PBEsol gives the (010) surface of CoIn2 (Fddd, #70) (7.0 Å film) a net magnetization of 0.32 μB/atom.
HSE12 gives FePd2O6 (P-31m, #162) a net magnetization of 0.22 μB/atom.